Compound & Symmetry & System & Theory & Remark & Result & experiment \\
\hline
K₆CTe & C2/m, No. 12 & - & PBE+D3(BJ) & - & near-Fermi-level density of states (DOS, window half-width ≈ 0.4 eV) 0.615 states/eV per atom & - \\
bixbyite In₂O₃ & - & neutral point defect V_In (site 1 of 2), in the indium-rich limit, using a cell of 40 atoms & DFT (PBE) & - & energy of formation 8.55 eV & - \\
TaMoPt4Si6 & Pm & neutral Mo-on-Pt antisite (site 2 of 4), 24-atom cell, from the pure elements & PET-OMAD-S (machine-learned potential) & - & energy of formation 1.85 eV & - \\
Zr₅CN₄ & R3̄m, No. 166 & point defect Hf_Zr (site 3 of 3), with 20% hafnium & DFT (PBE) & - & near-Fermi-level density of states (DOS, window half-width ≈ 0.4 eV) 0.295 states/eV per atom & - \\
ordered Cd₂Sn₀.₅Si₀.₅O₄ & F4̄3m, No. 216 & - & DFT (PBEsol) & doubtful & hole effective mass mh* harmonically averaged over directions 1.288 mₑ & - \\
Al₃Cu₂ & P3̄m1, No. 164 & (0001) face, film thickness 15.0 Å & DFT (PBEsol) & - & near-Fermi-level density of states (DOS, window half-width ≈ 0.2 eV) 0.309 states/eV per atom & - \\
dhcp Al & P6₃/mmc, No. 194 & (0001) face, film thickness 16.4 Å & PW91 & - & calculated electronic band gap 0.00 eV & bulk Al (Fm-3m): band gap = 0 eV (a metal, no gap) \\
SnZnCu₂S₄ & I4̄, No. 82 & point defect Mg_Cu (site 2 of 2), substituted fraction x = 1/8 & PET-MAD-S 1.6+D3(BJ) (machine-learned potential) & - & ΔE_sub -1.75 eV & - \\
InSbSTe₂ & R3m, No. 160 & freestanding sheet, 1-layer-thick film & PET-OMat-S+D3(BJ) (machine-learned potential) & - & formation energy -0.15 eV per atom & - \\
ScKSTe & R3m, No. 160 & neutral point defect Scᵢ, 28-atom supercell, referenced to the pure elements & DFT (PBE) & - & energy of formation 2.00 eV & - \\
In2AlP2Sb & Imm2 & (100) surface, 4.2 Å film & DFT (PBEsol) & - & E_vac − E_CBM 3.75 eV & - \\
Ta₂Se₃S₂ & C2/m, No. 12 & - & PBE+D3(BJ) & - & formation energy -0.71 eV per atom & - \\
ZnMg₅O₆ & Cmmm, No. 65 & - & DFT (r2SCAN) & - & cell volume per atom 9.3 Å3/atom & - \\
GaBAs₂ & R3m, No. 160 & (112̄0) face, film thickness 3.7 Å & PBE+D3(BJ) & doubtful: it includes the strain energy of another functional's geometry & surface energy σ 0.64 J m-2 & - \\
FeCrNb₂ & P4/mmm, No. 123 & (110) face, film thickness 8.6 Å & DFT (PBE) & - & near-Fermi-level density of states (DOS, window half-width ≈ 0.2 eV) 0.878 states/eV per atom; spin polarization ratio near the Fermi energy -19.34 %; largest local magnetic moment (spin contribution) 1.282 μ_B & - \\
AlCo & P6̄m2, No. 187 & (112̄0) face, film thickness 6.8 Å & DFT (PBEsol) & - & ⟨dNN⟩ 2.377 Å; separation of the film's two opposite outermost atomic planes 5.630 Å; shortest interatomic contact 2.363 Å & - \\
ZnPd₃ & P6₃/mmc, No. 194 & - & DFT (PBE) & - & cell volume per atom 15.0 Å3/atom & - \\
beta-Ge₃N₄ & - & point defect C_N (site 2 of 2), substituted fraction x = 1/16 & DFT (PBEsol) & - & net magnetic moment of the simulation cell (spin only) 1 μ_B; largest local magnetic moment (spin contribution) 0.422 μ_B & - \\
W2ReO9 & Cmmm & N substituting for O (site 1 of 4), 1 in 18 & DFT (PBEsol) & doubtful & near-Fermi-level density of states (DOS, window half-width ≈ 0.4 eV) 0.085 states/eV per atom & - \\
SnZrSe₄ & C2/m, No. 12 & - & DFT (r2SCAN) & doubtful: it includes the strain energy of another functional's geometry & formation energy -0.92 eV per atom & - \\
InSc₂Y₂N₅ & I4/mmm, No. 139 & point defect C_N (next to 5 Sc and 1 Y), with 10% carbon & WC & doubtful & net magnetic moment of the simulation cell (spin only) 0.354 μ_B; largest local magnetic moment (spin contribution) 0.193 μ_B & - \\
Mg₂Au₃ & P3̄m1, No. 164 & - & DFT (PBEsol) & - & near-Fermi-level density of states (DOS, window half-width ≈ 0.4 eV) 0.336 states/eV per atom & - \\
ordered MgS₀.₅Se₀.₅ & R3m, No. 160 & (112̄0) face, film thickness 10.1 Å & DFT (r2SCAN) & - & E_vac − E_CBM 2.85 eV & - \\
BiSbSeTe₂ & R3m, No. 160 & - & PET-OMAD-S+D3(BJ) (machine-learned potential) & - & formation energy -0.24 eV per atom & - \\
Pb₆CdMg₅O₁₂ & I4mm, No. 107 & - & r²SCAN+rVV10 & doubtful: the cell and its end members may not have kept one structure & mixing energy relative to CdPbO₂ and MgPbO₂ in the P4mm structure 23.63 meV per atom & - \\
ordered TiCl₁.₅Br₁.₅ & R3, No. 146 & - & optB88-vdW & doubtful: it includes the strain energy of another functional's geometry & formation energy -1.77 eV per atom & - \\
VTaO₅ & P2₁/m, No. 11 & (010) face, film thickness 3.7 Å & CHGNet 0.3.0 (machine-learned potential) & - & surface energy σ 0.36 J m-2 & - \\
ZnCuAgPt & Pmm2, No. 25 & - & DFT (PBEsol) & - & wavenumber of the lowest-lying optical phonon at the Brillouin zone centre (negative if imaginary) 79.98 cm-1 & - \\
RuAl₂ & Fm3̄m, No. 225 & (110) face, film thickness 8.2 Å & DFT (PBEsol) & - & E_vac − EF 4.44 eV & - \\
Zn₂CdO₃ & Cmc2₁, No. 36 & neutral point defect Cdᵢ, 24-atom supercell, referenced to the pure elements & r²SCAN+D4 & doubtful: it includes the strain energy of another functional's geometry & energy of formation 3.21 eV & - \\
Al₃Ta & Cmmm, No. 65 & - & DFT (r2SCAN) & - & unit-cell parameter a 5.451 Å; cell length b 8.330 Å; c lattice constant 2.846 Å & - \\
TaGe₂ & P6₂22, No. 180 & (0001) face, film thickness 13.5 Å & rev-vdW-DF2 & - & near-Fermi-level density of states (DOS, window half-width ≈ 0.2 eV) 0.637 states/eV per atom & - \\